Simulation summary

According to r²SCAN, tetragonal InTi2Si in P4/mmm (cell parameters taken from Ti2InGa) has a D(E) averaged from about 0.2 eV below to about 0.2 eV above EF of 0.517 states/eV per atom, a ⟨vF⟩ of 3.547 10⁵ m/s, a GH of 42.98 GPa, a VRH-averaged elastic modulus E of 113.1 GPa, a C11 of 202.1 GPa and a C12 of 51.29 GPa. At the r²SCAN-L level, tetragonal ordered PbNb0.5Ta0.5O3 in P4/mmm (at a pressure of 8 GPa) shows a D(E) averaged from about 0.2 eV below to about 0.2 eV above EF of 0.415 states/eV per atom. According to LDA, orthorhombic AlNi2B2 in Cmmm has a D(E) averaged from about 0.2 eV below to about 0.2 eV above EF of 0.242 states/eV per atom. At the optB88-vdW level, tetragonal Al2Ni3Co in P4mm shows a D(E) averaged from about 0.2 eV below to about 0.2 eV above EF of 1.009 states/eV per atom, a spin polarization near EF of -33.45 % and a maximum spin magnetic moment on a single atom of 0.493 μ_B. At the LAK level, tetragonal Pt5LuAs in P4/mmm shows a D(E) averaged from about 0.2 eV below to about 0.2 eV above EF of 0.240 states/eV per atom. At the PBEsol level, rhombohedral Al4NiRh2 in R-3m (-4.5% equibiaxial strain in (0001), other strain components zero) shows a D(E) averaged from about 0.2 eV below to about 0.2 eV above EF of 0.246 states/eV per atom, an E_strained − E_unstrained of 79.43 meV atom⁻¹ and an average in-plane stress (tensile positive) of -22.32 GPa. According to WC, tetragonal Gd3S2F4 in I4/mmm (remark: doubtful: the average over energy may be far from the value at the Fermi level itself, and can even change the other way) has a D(E) averaged from about 0.2 eV below to about 0.2 eV above EF of 2.717 states/eV per atom. According to r²SCAN, GdMnSi in P4/nmm (-1% biaxial strain in the (100) plane) has a D(E) averaged from about 0.2 eV below to about 0.2 eV above EF of 0.600 states/eV per atom, a spin polarization near EF of -24.85 % and a maximum spin magnetic moment on a single atom of 6.932 μ_B. At the PBEsol level, trigonal NbTaTiN3 in P3m1 (at a pressure of 3 GPa) shows a D(E) averaged from about 0.2 eV below to about 0.2 eV above EF of 0.427 states/eV per atom. According to AM05, TaRh2Co in Ama2 (on the lattice of WRh2Co) has a D(E) averaged from about 0.2 eV below to about 0.2 eV above EF of 0.752 states/eV per atom. At the PBEsol level, monoclinic In2Ag4Ca3 in C2/m (uniaxial [100] strain of -1.2%) shows a D(E) averaged from about 0.2 eV below to about 0.2 eV above EF of 0.559 states/eV per atom, an E_strained − E_unstrained of 0.379 meV atom⁻¹ and a uniaxial stress (+ tensile, − compressive) of -0.465 GPa. According to mTASK, TiMnCoGa in F-43m (-2.4% biaxial strain in the (001) plane) has a D(E) averaged from about 0.2 eV below to about 0.2 eV above EF of 0.407 states/eV per atom, a ⟨vF⟩ of 3.228 10⁵ m/s, a spin polarization near EF of -4.78 % and a maximum spin magnetic moment on a single atom of 3.874 μ_B. According to OFR2, hexagonal Ti2GeN in P6_3/mmc has a D(E) averaged from about 0.2 eV below to about 0.2 eV above EF of 0.526 states/eV per atom. According to HISS, trigonal Al3Rh2Ru in P-3m1 has a D(E) averaged from about 0.2 eV below to about 0.2 eV above EF of 0.150 states/eV per atom. At the PBEsol level, orthorhombic NiPt2Pd3Fe2 in Amm2 (cell parameters taken from Fe2Co3Pt2Ni) shows a D(E) averaged from about 0.2 eV below to about 0.2 eV above EF of 1.203 states/eV per atom, a spin polarization near EF of -6.58 % and a maximum spin magnetic moment on a single atom of 2.577 μ_B. According to WC, cubic SnGaNb6 in Pm-3 has a D(E) averaged from about 0.2 eV below to about 0.2 eV above EF of 1.539 states/eV per atom.